Within optB88-vdW, SrNi2As2 (space group I4/mmm) ((100)-plane biaxial strain: +1.5%) is found to have an average DOS within approximately ±0.2 eV of the Fermi level of 0.646 states/eV per atom, a total energy per atom referenced to zero strain of 3.540 meV/atom and an average in-plane stress (tensile positive) of 1.952 GPa.